Calculated properties

[DFT-HSE06] near-interface oxygen vacancy in a-Al2O3/a-In3GaZn2O8, interface 2, depth 5.2 Å into a-In3GaZn2O8, CN(In) = 2, CN(Zn) = 2 (remark: one site in one model; a metastable level; the glass itself may hold the carrier; this method missed its lab check): (+1/0) charge transition level above the VBM of amorphous In3GaZn2O8 = 1.83 eV, (+1/0) charge transition level below the CBM of amorphous In3GaZn2O8 = 0.44 eV, (+1/0) charge transition level above the VBM of amorphous Al2O3 = 2.30 eV, (+1/0) charge transition level below the CBM of amorphous Al2O3 = 3.14 eV